First-principles data

* ceria (CeO2), Si atom occupying an O lattice site (Si_{O}): HSE06 hybrid DFT (remark: this charge state isn't settled) Si–O nearest-neighbour bond length for charge +6 1.64 Å, displacement of Si from the lattice site in charge state +6 2.15 Å
* TiN(111) having a complete layer of O at the next N positions with H on one O in three, as against amorphous HfO2 with 6.7 OH/nm², initial uptake of MoO2Cl2 after the inhibitor butylphosphonic acid (100 Pa; a full layer wherever it stays), precursor at 10 Pa: transition-state theory on optB88-vdW//r2SCAN+rVV10 (no better than guessing on published processes) (remark: r2SCAN+rVV10 missed its lab check on sticking probabilities; first steps on ideal surfaces, not a film's selectivity; one patch of a glass that a learned potential made; the limits are for a further step that takes 1 s or no time; this approach missed its lab check on selectivity; uptake on HfO2 is rough; uptake on oxidised TiN is rough) lower-bound estimate of the decadic logarithm of the uptake-rate ratio of oxidised TiN to HfO2 at 250 °C 4.4, lower-bound estimate of the decadic logarithm of the uptake-rate ratio of oxidised TiN to HfO2 at 400 °C 3.4, lower-bound estimate of the decadic logarithm of the uptake-rate ratio of oxidised TiN to HfO2 at 550 °C 2.8, upper bound of the log10 uptake-rate ratio of oxidised TiN to HfO2 at 250 °C 5.6, upper bound of the log10 uptake-rate ratio of oxidised TiN to HfO2 at 400 °C 5.4, upper bound of the log10 uptake-rate ratio of oxidised TiN to HfO2 at 550 °C 5.2